compound	system	method	remark	result
thermal ALD of CoSi2 on Si-terminated CoSi2(111) from CoCp(CO)2, then Si2Cl6, then H2	doses: 10 Pa for 2 s then 100 Pa for 10 s then 100 Pa for 10 s, with 5 s purges	a mean-field microkinetic model on rev-vdW-DF2 (worse than guessing on published processes)	this model missed its lab check; growth from the precursor alone may be false; the model has no sink for the precursor's carbon, so any that stays limits growth; self-limited growth, off the film's composition, with solid C favoured	net Co growth per cycle (400 °C) 0.59 atoms/nm²; net Si growth per cycle (400 °C) 0.29 atoms/nm²
thermal atomic layer deposition of CoSi on Co/Si-terminated CoSi(100) using Co(Me-amd)2 followed by Si2H6	doses: 10 Pa for 2 s then 100 Pa for 10 s, with 5 s purges, Me-amd: N,N'-dimethylacetamidinate	a mean-field microkinetic model on optB88-vdW//rev-vdW-DF2 (worse than guessing on published processes)	this model missed its lab check; growth from the precursor alone may be false; the precursor already loosens a ligand as it lands; the model has no sink for the precursor's carbon, so any that stays limits growth; unlimited, CVD-like growth from an endless supply of gas, off the film's composition, with solid C favoured	net Co growth per cycle (100 °C) 4.2 atoms/nm²; net Si growth per cycle (100 °C) 8.4 atoms/nm²; net Co growth per cycle (300 °C) 5900 atoms/nm²; net Si growth per cycle (300 °C) 12000 atoms/nm²; net Co growth per cycle (400 °C) 38000 atoms/nm²; net Si growth per cycle (400 °C) 75000 atoms/nm²